Y5Pd2Sb (space group #140)
functional: r2SCAN
Y 4d electron count per atom (filled states): 2.0
occupied Y 4d band centre relative to EF: -1.85 eV
Pd 4d electron count per atom (filled states): 9.2
occupied Pd 4d band centre relative to EF: -3.58 eV
Sb 5s electron count per atom (filled states): 1.5
occupied Sb 5s band centre relative to EF: -9.91 eV